gas-phase oxidative addition MoHCp(CO)2 + CH4 → MoH2(CH3)Cp(CO)2
functional: PW6B95-D3(BJ)//ωB97X-D3(BJ)
remark: the same calculation in ωB97M-V missed its lab check on activation energies
Δ‡H at 298 K (singlet PES, referenced to separated reactants): 14.6 kJ mol⁻¹

protolytic elimination of HCl from Sn(NH2)Cl3 + NH3 to form Sn(NH2)2Cl2 in the gas phase
functional: PW6B95-D3(BJ)//ωB97X-D3(BJ)
remark: the same calculation in ωB97M-V missed its lab check on activation energies; the saddle lies below the separated products
Δ‡H at 298 K (singlet PES, referenced to separated reactants): 44.1 kJ mol⁻¹

protolytic elimination of HF from SiF4 + HBr to form SiBrF3 in the gas phase
functional: ωB97M-V//ωB97X-D3(BJ)
remark: this method missed its lab check on activation energies
Δ‡H at 298 K (singlet PES, referenced to separated reactants): 159.0 kJ mol⁻¹